Calculated properties

When trimethoxy(propyl)silane adsorbed on amorphous Si3N4 with surface densities of 4.3 NH2 and 4.3 NH per nm² (1.16 nm² cell) is calculated with r2SCAN+rVV10 (remark: one patch of a glass that a learned potential made; the slab has a lower form), the minimum interatomic distance between O of the adsorbed molecule and H of the substrate surface is 2.13 Å and the Bader net charge of the adsorbate is -0.01 e. We ran r2SCAN+rVV10 on MoO2Cl2 adsorbed on a full inhibitor layer of methanethiol (bound by MeSH + OH* → CH3S* + H2O; 4.5 per nm²), less one molecule per cell, on a-Al2O3 (7.2 OH/nm²) (1.11 nm² cell) (remark: one patch of a glass that a learned potential made; the slab has a lower form) and found that its minimum interatomic distance between O of the adsorbed molecule and H of the substrate surface is 1.62 Å, its shortest Mo–S distance between the molecule and an inhibitor (Mo in the molecule, S in the inhibitor) is 2.55 Å, its elevation of the precursor's Mo above the highest non-hydrogen atom of the undisturbed layer is -0.3 Å and its Bader net charge of the adsorbate is -0.31 e. We ran r2SCAN+rVV10 on H2O adsorbed on a full inhibitor layer of butylphosphonic acid (bound by BuPO3H2 + OH* → PC4H10O3* + H2O; 3.4 per nm²) on a-SiO2 (4.1 OH/nm²) (1.45 nm² cell) (remark: one patch of a glass that a learned potential made; the slab has a lower form) and found that its minimum interatomic distance between O of the adsorbed molecule and H of the substrate surface is 1.51 Å, its minimum interatomic distance between H of the adsorbed molecule and O of the substrate surface is 1.85 Å and its Bader net charge of the adsorbate is 0.04 e. We ran r2SCAN+rVV10 on RuO4 adsorbed on amorphous WO3 with 4.1 OH per nm² (a model of tungsten's native oxide) (1.46 nm² cell) (remark: one patch of a glass that a learned potential made) and found that its minimum interatomic distance between O of the adsorbed molecule and H of the substrate surface is 1.92 Å and its Bader net charge of the adsorbate is -0.01 e. When MoO2Cl2 adsorbed on a full inhibitor layer of butanethiol (bound by BuSH + OH* → C4H9S* + H2O; 3.1 per nm²), less one molecule per cell, on a-Ta2O5 (4.7 OH/nm²) (1.27 nm² cell) is calculated with r2SCAN+rVV10 (remark: one patch of a glass that a learned potential made; the slab has a lower form), the minimum interatomic distance between O of the adsorbed molecule and H of the substrate surface is 1.60 Å, the minimum interatomic distance between Mo of the adsorbed molecule and O of the substrate surface is 2.22 Å, the elevation of the precursor's Mo above the highest non-hydrogen atom of the undisturbed layer is -3.8 Å and the Bader net charge of the adsorbate is -0.14 e. When tricarbonyl(1,3-cyclohexadiene)ruthenium adsorbed on amorphous MoO3 with 4.1 OH per nm² (a model of molybdenum's native oxide) (1.46 nm² cell) is calculated with r2SCAN+rVV10 (remark: an electron probably moves on adsorption; one patch of a glass that a learned potential made), the minimum interatomic distance between O of the adsorbed molecule and H of the substrate surface is 2.15 Å and the Bader net charge of the adsorbate is 0.12 e. When RuO4 adsorbed on amorphous Si2N2O with 1.7 NH2, 3.4 OH and 3.4 NH per nm² (1.18 nm² cell) is calculated with r2SCAN+rVV10 (remark: an electron probably moves on adsorption; one patch of a glass that a learned potential made; the slab has a lower form), the minimum interatomic distance between O of the adsorbed molecule and H of the substrate surface is 2.24 Å and the Bader net charge of the adsorbate is -0.09 e.